## BaSi (space group Cmcm)
LDA results
remark: doubtful
avg. Fermi velocity v_F: 2.859 10⁵ m/s

## Hg2MgSeTe2 (1 0 0) surface (space group #119), 6.9 Å thick film
PBE results
surface energy σ: 0.2 J/m^2

## ordered Ge0.75Si0.25 (space group #115), neutral Si-site vacancy (V_{Si}), 32-atom supercell
PBE results
average outward breathing displacement of the defect's nearest neighbours: -0.206 Å
max. displacement of host atoms: 0.223 Å

## Al2AsN (space group Cm), (010) surface, 7.1 Å film
r2SCAN results
surface energy σ: 0.5 J/m^2

## Ti2Cd (space group I4/mmm), (110) surface, 4.1 Å film
PBE results
surface energy σ: 1.5 J/m^2

## ZrSSe (space group #160), two-dimensional structure, 1L
r2SCAN+rVV10 results
remark: doubtful: it includes the strain energy of another functional's geometry
E_form: -1.5 eV/atom

## NbW2CN2 (1 0 0) surface (space group #5), 9.1 Å thick film
r2SCAN results
near-Fermi-level density of states (DOS, window half-width ≈ 0.2 eV): 0.363 states/eV per atom

## MgCu2-type ZrZn2, Mo-for-Zr substitution (Mo_{Zr}), 1 out of 8
PBE results
energy of substitution: 0.7 eV